Compound  Space group  Functional  Mean atomic volume [Å³/atom]
tetragonal Hf2Si2W  P4/mbm, #127  r²SCAN  16